With DFT (r2SCAN), we obtain for TiMgF6 in Fm-3m, no. 225 a nearest neighbours (Ti–F) of 1.87 Å and a nearest neighbours (Mg–F) of 1.98 Å.
With DFT (r2SCAN), we obtain for BaLiPO4 in P31c, no. 159 a rms displacement along one axis at 298 K (Li) of 0.107 Å, a rms displacement along one axis at 298 K (Ba) of 0.095 Å, a rms displacement along one axis at 298 K (P) of 0.079 Å and a rms displacement along one axis at 298 K (O) of 0.121 Å.
Calculations on BiMg2IrO8 in Cmmm (at 600 K) with DFT (r2SCAN) yield a lattice thermal conductivity (a) of 4.8 W/(m K), a lattice thermal conductivity (b) of 3.9 W/(m K) and a lattice thermal conductivity (c) of 8.5 W/(m K).
Calculations on Y2Mo3O12 in P-421m with DFT (r2SCAN) yield a strongest infrared line of 859 cm-1, a strongest infrared line's intensity of 3692 km/mol, a total infrared intensity of 14389 km/mol and a highest polar longitudinal frequency of 1006 cm-1.
Calculations on Ba2CrTaO6 in Fm-3m with r2SCAN+U (remark: without LO-TO splitting) yield a highest zone-center phonon frequency of 793 cm⁻¹.
Calculations on ordered Ga0.875Al0.125P in F-43m, no. 216 (at 300 kelvin) with DFT (r2SCAN) yield a frequency below which heat is carried (50%) of 54 cm-1 and a frequency below which heat is carried (90%) of 100 cm-1.
With DFT (r2SCAN), we obtain for Cu2Sr5O8 in I4/mmm, no. 139 a percent change of axes for 1 percent of volume (a) of 0.31 and a percent change of axes for 1 percent of volume (c) of 0.37.
Calculations on high-temperature BaGeO3 with DFT (r2SCAN) yield a static dielectric constant of 11.1.
With r2SCAN + spin-orbit coupling, we obtain for PtNa2C2 in P-3m1, no. 164 (remark: The undoped crystal's own electrons and holes change the coefficient by 10 μV/K or more up to 10¹⁹ per cm³ at 300 K, up to 10²⁰ at 600 K and up to 10²⁰ at 900 K, and the second set's often at heavier doping and lower temperature too. Those values, of which some even have their sign reversed, hang on the gap, and on giving electrons and holes the same relaxation time. r2SCAN usually makes a gap too narrow. HSE06 gives these bands a gap of 0.62 eV) a undoped carriers of each sign (300 K) of 1e+18 per cm³, a undoped carriers of each sign (600 K) of 1.4e+19 per cm³ and a undoped carriers of each sign (900 K) of 4.5e+19 per cm³.
With HSE06 + spin-orbit coupling, we obtain for holes in BaLiSb in P63/mmc, no. 194 a Seebeck coefficient at 600 K (doping 1e+18 per cm³) of 490 μV/K, a Seebeck coefficient at 600 K (doping 1e+19 per cm³) of 296 μV/K and a Seebeck coefficient at 600 K (doping 1e+20 per cm³) of 126 μV/K.
Calculations on CrOSe in C2/m, no. 12 (at 300 kelvin) with DFT (r2SCAN) yield a lattice thermal conductivity within one 100 nm grain (a) of 6.5 W/(m K), a lattice thermal conductivity within one 100 nm grain (b) of 10 W/(m K) and a lattice thermal conductivity within one 100 nm grain (c) of 12 W/(m K).
With DFT (r2SCAN), we obtain for NbLuSr2O6 in P21/c, no. 14 (at 600 kelvin) a lattice thermal conductivity within one 100 nm grain (a) of 1.6 W/(m K), a lattice thermal conductivity within one 100 nm grain (b) of 1.5 W/(m K) and a lattice thermal conductivity within one 100 nm grain (c) of 1.6 W/(m K).
Calculations on Fe2EuP2 in I4/mmm, no. 139 with DFT (r2SCAN) yield a rms displacement along one axis at 0 K (Eu) of 0.037 Å, a rms displacement along one axis at 0 K (Fe) of 0.042 Å and a rms displacement along one axis at 0 K (P) of 0.049 Å.
Calculations on alabandite (MnS) with DFT (r2SCAN) yield a net magnetic moment of 0.00 μB per atom.
With DFT (r2SCAN), we obtain for TaLi7O6 in R3, no. 146 (remark: signs depend on the cell's orientation) an electrons' part of the Pockels coefficient (r22) of 0.41 pm/V, an electrons' part of the Pockels coefficient (r33) of 0.04 pm/V, an electrons' part of the Pockels coefficient (r51) of -0.06 pm/V, an electrons' part of the Pockels coefficient (r11) of 0.05 pm/V, an electrons' part of the Pockels coefficient (r41) of 0.00 pm/V and an electrons' part of the Pockels coefficient (r13) of -0.07 pm/V.
Calculations on CoMg2F6 in R3, no. 146 with r2SCAN+U and HSE06 yield an elastic constant (C15) of 1.5 GPa.
With DFT (r2SCAN), we obtain for Li8N2Te in I41md, no. 109 (remark: signs depend on the cell's orientation) a Pockels coefficient (r13) of 0.47 pm/V, a Pockels coefficient (r33) of 0.23 pm/V and a Pockels coefficient (r51) of 0.10 pm/V.
Calculations on LuP3O9 in Cc, no. 9 with DFT (r2SCAN) (remark: signs depend on the cell's orientation) yield an ions' part of the Pockels coefficient (r42) of -0.38 pm/V, an ions' part of the Pockels coefficient (r23) of -0.34 pm/V, an ions' part of the Pockels coefficient (r33) of 0.19 pm/V, an ions' part of the Pockels coefficient (r11) of -0.12 pm/V, an ions' part of the Pockels coefficient (r13) of 0.25 pm/V and an ions' part of the Pockels coefficient (r21) of -0.21 pm/V.
With DFT (r2SCAN), we obtain for Ga5AgS8 in P-42m, no. 111 (remark: signs depend on the cell's orientation) an ions' part of the Pockels coefficient (r41) of 0.74 pm/V and an ions' part of the Pockels coefficient (r63) of 0.25 pm/V.
Calculations on Ta2La2BaN6 in I4/mmm, no. 139 with DFT (r2SCAN) yield a formation energy of -1.49 eV per atom.
Calculations on Li2BaMnV2O8 in P-3 with r2SCAN+U yield a mean phonon frequency (Li) of 398 cm-1, a mean phonon frequency (Ba) of 95 cm-1, a mean phonon frequency (Mn) of 187 cm-1, a mean phonon frequency (V) of 421 cm-1 and a mean phonon frequency (O) of 422 cm-1.
Calculations on conduction-band electrons in PtBiSbO6 in P-31c, no. 163 with r2SCAN + spin-orbit coupling yield a Seebeck coefficient at 300 K (doping 1e+18 per cm³) of -623 μV/K, a Seebeck coefficient at 300 K (doping 1e+19 per cm³) of -426 μV/K, a Seebeck coefficient at 300 K (doping 1e+20 per cm³) of -236 μV/K and a Seebeck coefficient at 300 K (doping 1e+21 per cm³) of -83 μV/K.
With DFT (r2SCAN), we obtain for CuPt2Sr2 in Immm, no. 71 a phonon energy below which half of the resistivity at 77 K lies of 9.5 meV.
Calculations on conduction-band electrons in Cs2MgFeC6N6 in Fm-3m, no. 225 with r2SCAN + spin-orbit coupling yield a Seebeck coefficient at 600 K (doping 1e+18 per cm³) of -824 μV/K, a Seebeck coefficient at 600 K (doping 1e+19 per cm³) of -626 μV/K, a Seebeck coefficient at 600 K (doping 1e+20 per cm³) of -429 μV/K and a Seebeck coefficient at 600 K (doping 1e+21 per cm³) of -237 μV/K.